Calculated properties

At the r2SCAN on r2SCAN+rVV10 geometries level, a surface Hf atom (bonded to 6 O, and to O of the adsorbate; 1.8 Å below the adsorbate-free surface's top heavy atom) beside the adsorbed product of the step O-Ta(NtBu)(NEt2)2* + H2O → O-Ta(NtBu)(NEt2)(OH)* + HNEt2 (earlier: Ta(NtBu)(NEt2)3 binds at O-H and loses NEt2 as HNEt2) on hydroxylated monoclinic HfO2(-111) surface (2.3 terminal OH/nm², 2.3 bridging OH/nm²) (coverage 0.76 per nm²) (remark: the product may have lower forms) shows a ground-state QTAIM charge of Hf of 2.66 e and a Hf Bader charge (core-hole state, incl. hole charge) of 2.82 e.